{"formula": "Si₃N₄ on the polar planes of GaN", "case": "Ga atom (bonded to 3 N at 1.92 to 1.93 Å; 2.0 Å from the defect's centre; 5.9 Å into the GaN from the interface at the Ga face (0001) of GaN) at an N vacancy (charge +1; 6.0 Å into the GaN from the interface at the N face (000-1) of GaN) in a stack", "xc": "DFT-HSE06", "remark": "one small model of the interface", "ground-state intrinsic atomic orbital (IAO) charge on the gallium atom [e]": 0.71}